{"formula": "copper cobaltite", "sg": "Fd-3m, no. 227", "xc": "LDA", "largest spin moment on one atom [μB]": 0.242}